Calculated properties

MACE-MPA-0 (machine-learned potential) gives VNiSi [F-43m] a VRH shear modulus G of 61.03 GPa, an aggregate Young's modulus Y (VRH) of 163.3 GPa, an elastic constant C11 of 228.8 GPa, an elastic constant C12 of 136.9 GPa, an elastic constant C44 of 73.83 GPa and a ν (Hill average) of 0.338.

DFT (PBEsol) predicts that MgFeO3 [R-3] (remark: doubtful: the average over energy may be far from the value at the Fermi level itself, and can even change the other way) has an electronic DOS in a window of about ±0.2 eV centered on the Fermi energy of 0.570 states/eV per atom.

DFT (PBE) predicts that Ba2PbSnO6 [P4/mmm] (remark: doubtful) has an electronic DOS in a window of about ±0.2 eV centered on the Fermi energy of 0.081 states/eV per atom.

DFT (PBE) gives ScFe6Ge6 [P6/mmm] ([1-100]–[11-20] shear strain: +0.75%) a mean nearest-neighbor separation of 2.524 Å, a d_min(Fe–first shell) of 2.486 Å and a longest Fe bond length in the first coordination shell of 2.650 Å.

DFT-LDA gives Ta2SnS6 [C2/m] a calculated VBM–CBM gap of 0.00 eV.

HSE06@PBE predicts that ordered CdS0.5Se0.5 [P-4m2] has a calculated direct band gap of 1.522 eV.

r2SCAN meta-GGA predicts that NaCl-type InTe has an electronic DOS in a window of about ±0.2 eV centered on the Fermi energy of 0.480 states/eV per atom and a mean carrier speed at the Fermi energy of 9.471 10⁵ m/s.

WC gives a sheet of TiF3 (ε_biax = +1% in plane) a work function Φ of 4.71 eV.